DFT results

hybrid DFT (HSE06) predicts that lanthanum praseodymium tin oxide (La$_3$PrSn$_4$O$_{14}$) (space group #166) (remark: 4f levels left out) has a computed least direct gap of 4.39 eV and a computed band gap with spin-orbit coupling of 4.38 eV.
DFT (r2SCAN) gives the (011) surface of Pb4Zr3TiO12 (space group P21) a surface energy of 0.9 J/m2.
r2SCAN, from the optical spectrum gives ScAl5N5 (space group P3m1) a plasma energy of the free electrons of 2.02 eV.
Boltzmann equation in PET-MAD, on a structure that the potential relaxed and DFT didn't predicts that ordered Mg$_{0.2}$Zn$_{0.8}$O (space group #156) (temperature: 300) has a mean lattice thermal conductivity at 300 K by the Boltzmann equation in a learned potential of 26.91 W/(m K), a lattice thermal conductivity in its best direction at 300 K by the Boltzmann equation in a learned potential of 30.89 W/(m K), a lattice thermal conductivity in its worst direction at 300 K by the Boltzmann equation in a learned potential of 18.96 W/(m K), a ratio of the best direction's lattice thermal conductivity to the worst's at 300 K by the Boltzmann equation in a learned potential of 1.63, a mean lattice thermal conductivity with one isotope of each element at 300 K by the Boltzmann equation in a learned potential of 30.33 W/(m K) and a mean width of the phonons, as a share of their frequency, at 300 K by the Boltzmann equation in a learned potential of 0.64 %.